Computed values

compound & symmetry & case & theory & remark & result \\
\hline
aqueous acid hydrolysis (H$_3$O⁺) of the Si-O bond joining Si(C$_2$H$_5$)(CH$_3$)$_2$ and OSiH$_3$ in a silylated-oxide or low-k-film cluster model & - & 1 M etchant, +3 explicit H2O, direct reaction, no adduct formed & ωB97M-V/SMD//B3LYP-D4 & this method missed its lab check; probably too high, as the hydronium must stay beside the bond & gas-phase electronic contribution to the activation free energy at 25 °C 15.2 kJ/mol; continuum solvation component of the Gibbs free energy barrier at 25 °C 20.5 kJ/mol; zero-point energy contribution to the Gibbs free energy of activation at 25 °C 8.8 kJ/mol; thermal enthalpy contribution to ΔG‡ at 25 °C -0.1 kJ/mol; −TΔ‡S (25 °C) 53.2 kJ/mol \\
amorphous ternary oxide containing gallium and zinc in a mole ratio of 1 to 2 & - & Zn atom (bonded to 4 O; 2.06 Å from the defect) at an O vacancy (charge +2; the missing O was bonded to 1 Ga and 2 Zn; nearest metals Zn at 2.1 Å, Zn at 2.1 Å, Ga at 2.5 Å, Zn at 2.9 Å and Zn at 3.3 Å) & LAK on r2SCAN geometries & such values missed their lab check; a learned potential made the glass; includes a lasting rearrangement of the glass & C_Q (e²qQ/h) of ⁶⁷Zn 16.5 MHz \\
uncovered (0001) surface of beta-phase Si$_3$N$_4$ & - & etch step *NH2 + *NH → *N + NH3(g) (NH3 forming from NH2 and a neighbouring NH; once the site has reacted with 3 HBr), in-plane cell area of 1.50 nm² & r2SCAN+rVV10 & the surface is metastable, as it has a lower form & N-H distance at the transition state (a bond that the reaction forms) 1.72 Å; scissile N–H bond length in the transition structure 1.12 Å; N-Si bond length at the saddle point, shorter of two broken bonds 1.77 Å; transition-state N-Si bond length, longer of the two bonds broken 2.90 Å; lower limit on the imaginary-mode frequency ν$_i$ at the saddle point 833 cm-1 \\
gaseous InBr3 & - & name: indium tribromide & binary-encounter-Bethe (BEB) theory on Hartree-Fock orbitals with an ωB97M-V threshold & not checked against measurements & total electron-impact ionization cross section at 12 eV 0.423 Å² \\
ZnInGaO4 & R3m & interstitial B, ordered model, charge +3, no free-carrier scattering, 1e20 defects/cm³, averaged over directions & r2SCAN + T-matrix and Boltzmann transport & this method missed its lab check on dopants that give free carriers; the defect's scattering is probably a little low; the real, disordered material conducts heat much less well & lattice thermal conductivity κ$_L$ at 300 K for a boundary mean free path of 20 nm 4.19 W m⁻¹ K⁻¹; lattice thermal conductivity κ$_L$ at 300 K for a boundary mean free path of 100 nm 6.17 W m⁻¹ K⁻¹; lattice thermal conductivity κ$_L$ at 300 K for a boundary mean free path of 1000 nm 9.36 W m⁻¹ K⁻¹ \\
α-Al2O3 & R-3c & C on Al's site next to a vacancy of O, net spin 1 μB at charge -2 and 0 μB at charge -3, in a metastable form at charge -2 & HSE06 hybrid DFT & it has rearranged away from the named sites; the same atoms are lower as another defect; one charge is never the lowest (negative U) & generalised configuration coordinate offset ΔQ between the -2 and -3 charge states 8.55 amu^½ Å; largest shift in atomic position between the relaxed -2 and -3 charge states 1.21 Å \\
C on O's site with added H near the interface of amorphous SiO2 on amorphous InGaZnO4 & - & 6.7 Å into the amorphous InGaZnO4 from interface 2 & HSE06 hybrid DFT & one site in one model; one charge is only metastable; the glass itself may hold the carrier; the passivant doesn't stay bonded at the defect; includes a wider rearrangement of the stack; an unsure charge correction; this method missed its lab check & defect level (+5/+4) above E$_V$ of a-InGaZnO$_4$ 3.04 eV \\
amorphous indium gallium zinc oxide with an atomic ratio of In:Ga:Zn = 1:3:2 & - & O atom (neighbours Ga at 1.80 Å (which has 5 O), Zn at 2.00 Å (5 O), In at 2.12 Å (5 O); 3.04 Å from the defect) at an O vacancy (charge +2; the missing O was bonded to 2 Ga and 1 Zn; nearest metals Ga at 1.9 Å, Zn at 2.1 Å, Ga at 2.6 Å, Ga at 3.2 Å and Zn at 3.3 Å) & r2SCAN ΔSCF & not checked against measurements; a learned potential made the glass; without the cell's charged background, about 0.2 eV higher per unit of positive charge & XPS chemical shift ΔE$_b$ of the O 1s level relative to its mean in the defect-free film -0.19 eV \\
wurtzite AlN & - & vacancy–Y defect pair ($\mathrm{V_{Al}}$–$\mathrm{Y_{Al}}$), charge 0, spin 3/2, about Cs symmetry, nucleus: Al with 4 N at 1.87 to 1.89 Å, 1.87 Å from the atom with the most spin, mean of 2 alike & HSE06 hybrid DFT & the isotropic part lacks core polarization & ²⁷Al Fermi contact coupling A$_{iso}$ -9.43 MHz; ²⁷Al dipolar hyperfine coupling b (A$_∥$ = a$_{iso}$ + 2b) 0.38 MHz \\
Ni & Fm-3m & in tension along [100], other stresses relaxed & DFT (PBEsol) & past the first instability in PBEsol & transverse strain perpendicular to the loading direction and to [010] at 45% tensile strain -7.0 % \\
amorphous ternary oxide containing indium and gallium in a mole ratio of 1 to 2 & - & Ga atom (bonded to 4 O; 3.00 Å from the defect) at interstitial H (charge +1; as a hydroxyl; nearest metals Ga at 2.3 Å, Ga at 2.7 Å, In at 2.7 Å, Ga at 2.8 Å and Ga at 2.9 Å) & r2SCAN meta-GGA & such values missed their lab check; a learned potential made the glass; includes a lasting rearrangement of the glass & C_Q (e²qQ/h) of ⁷¹Ga 7.8 MHz; electric field gradient asymmetry parameter 0.78 \\
O vacancy with added F near the interface of monoclinic HfO$_2$(001) on amorphous SiO$_2$ & - & d = 0.5 Å from interface 2 into m-HfO$_2$ & r2SCAN meta-GGA & one site in one model; a metastable level in HSE06; includes a wider rearrangement of the stack; the same calculation in HSE06 missed its lab check & Fermi level above the monoclinic HfO$_2$ VBM at which charge states 0 and -1 have equal formation energy 3.05 eV \\
individual Co atom on the (110) surface of Ir & - & - & transition-state theory on RPBE with PBEsol's prefactor & the same calculation in r2SCAN+rVV10 missed its lab check on barriers; the prefactor is assumed, and may be tenfold off & adatom-surface atom exchange rate per path at 25 °C 1.1e-06 s⁻¹; adatom-surface atom exchange rate per path at 100 °C 0.0051 s⁻¹; adatom-surface atom exchange rate per path at 250 °C 78 s⁻¹; adatom-surface atom exchange rate per path at 400 °C 16000 s⁻¹ \\
β-Ga$_2$O$_3$ & #12 & Os replacing Ga, charge +1, spin 1, on the Ga site with 6 O at a mean 2.00 Å, about Cs symmetry, nucleus: Ga with 6 O at 1.91 to 2.16 Å, 3.14 Å from the atom with the most spin, mean of 2 alike & HSE06 hybrid DFT & the isotropic part lacks core polarization & ⁶⁹Ga A-tensor eigenvalue of least magnitude 39.4 MHz; middle principal value of A(⁶⁹Ga) by magnitude 39.4 MHz; largest-magnitude principal value of the ⁶⁹Ga hyperfine tensor 43.8 MHz \\
first transition state for W–O bond cleavage in WO$_2$(OH)-OWO$_2$OH (WO$_3$ cluster model) by H$_3$PO$_4$ in water & - & 2 further explicit waters, etchant at 1 mol/L, a path on which the metal first binds the new group; at this point: W-O forms & ωB97M-V/SMD//B3LYP-D4 & - & Wiberg bond order between the central W and the leaving O 0.96; q$_{IAO}$(central W) 2.14 e; leaving-oxygen IAO charge -0.81 e; Wiberg bond order (WBO) of the forming tungsten–oxygen bond 0.04 \\
a single Al adatom at an A step (with a square microfacet), with Mg in every second site of its edge, of Al(111) & - & - & transition-state theory on PBEsol with r2SCAN+rVV10's prefactor & the same calculation in r2SCAN+rVV10 missed its lab check on barriers; the adatom is metastable, as it's lower once it enters or rearranges the surface; the added element's arrangement is assumed & terrace hopping rate per path at 25 °C 1.7e+11 s⁻¹ \\
m-ZrO$_2$ & - & Ga replacing Zr, charge +1, spin 1, about C1 symmetry, nucleus: O with 3 Zr at 2.08 to 2.18 Å and 1 O at 2.32 Å, 5.13 Å from the atom with the most spin & DD-PBE0 on HSE06 geometries & a lower, rearranged state exists & ¹⁷O A$_{iso}$ -19.1 MHz; anisotropic ¹⁷O hyperfine coupling constant b (A∥ = a + 2b) -20.5 MHz; quadrupolar coupling constant χ of oxygen-17 -3.59 MHz; site spin magnetisation (Voronoi-cell integration) 0.250 electrons \\
bixbyite In$_2$O$_3$ & - & vacancy–Ti defect pair ($\mathrm{V_{In}}$–$\mathrm{Ti_{In}}$), In sites: CN = 6 to O, d$_{avg}$ = 2.18 Å, and CN = 6 to O, d$_{avg}$ = 2.19 Å, M = 1 μB (q = +1), 0 μB (q = 0) & HISS & one charge is never the lowest (negative U); such barriers missed their lab check, and real ones can be far lower & electron capture barrier E$_b$ (classical, CCD, initial charge state q = +1) 0.03 eV; Marcus-theory energy barrier to electron capture, initial charge +1 0.03 eV \\
wurtzite GaN & P63mc & Sc on Ga's site next to a vacancy of Ga, charge -2, spin 1/2, about C1 symmetry, nucleus: Ga with 4 N at 1.92 to 1.95 Å, 1.93 Å from the atom with the most spin & DD-PBE0 on HSE06 geometries & - & ⁶⁹Ga quadrupolar coupling constant C$_Q$ -13.9 MHz; site spin magnetisation (Voronoi-cell integration) -0.002 electrons \\
oxidative addition CoCl$_2$(g) + Si$_2$H$_6$(g) → Co(SiH$_3$)$_2$Cl$_2$(g) & - & - & PW6B95-D3(BJ) on a saddle from the learned potential OrbMol-v2 & not checked against measurements; DFT didn't confirm this saddle & transition-state electronic energy relative to the separated reactants (doublet path, step 2 of 2) 49.6 kJ/mol \\
lattice diffusion of Ru in fcc Rh & - & - & RPBE & the same calculation in r2SCAN missed its lab check & E(substitutional Ru) − E(most stable Ru state there) 0.00 eV \\
amorphous ternary oxide containing indium and zinc in a mole ratio of 1 to 5 & - & O atom (neighbours Zn at 1.94 Å (which has 3 O), Zn at 2.00 Å (4 O), Zn at 2.00 Å (4 O), Zn at 2.09 Å (4 O); 2.35 Å from the defect) at an O vacancy (charge +2; the missing O was bonded to 4 Zn; nearest metals Zn at 2.0 Å, Zn at 2.4 Å, Zn at 2.4 Å, Zn at 2.5 Å and Zn at 3.2 Å), 1 eV smearing, energy calibration from the experimental ZnO peak position & r2SCAN with a full core hole & such values missed their lab check; a learned potential made the glass; includes a lasting rearrangement of the glass & leading-edge position of the O K-edge XAS at σ$_{abs}$ = 0.25 Mb 531.80 eV; center of gravity of the O K-edge absorption from 528 to 548 eV 538.52 eV; oxygen K-edge absorption peak energy (1st of 3 peaks) 534.6 eV; absorption peak position E$_{peak}$ at the O K edge (peak 2 of 3) 537.9 eV; energy position of peak 3 of 3 in the O K-edge absorption spectrum 545.3 eV \\
Ge(111), with one H on each top Ge atom & - & etch step (*Ge)SiBr3 + HF(g) + H2O(g) → *GeH + H2O(g) + SiBr3F(g) (HF breaking the last Si-Ge back bond, with H2O as the proton's relay), 1.25 nm² cell & RPBE//r2SCAN+rVV10 & r2SCAN+rVV10 missed its lab check on barriers; a higher saddle may lie on the way; the saddle covers only a later part of the step & ΔE‡ relative to the adsorbed reactants 1.67 eV; ΔE$_{TS}$ vs. isolated reactants 1.41 eV \\
HfO2 & Pca21 & Si on Hf's site next to a vacancy of O, charge -3, spin 1/2, on the O site with 3 Hf at a mean 2.10 Å, about C1 symmetry, nucleus: Hf with 6 O at 2.08 to 2.76 Å and 1 Si at 2.59 Å, 2.59 Å from the atom with the most spin & HSE06 hybrid DFT & the electron may be partly the host's own & site spin magnetisation (Voronoi-cell integration) 0.216 electrons; spin-up minus spin-down s occupation in the atom's PAW sphere 0.001 electrons; N$_p$↑ − N$_p$↓ in the atom's PAW sphere 0.002 electrons; integrated d spin density inside the atomic PAW sphere 0.163 electrons \\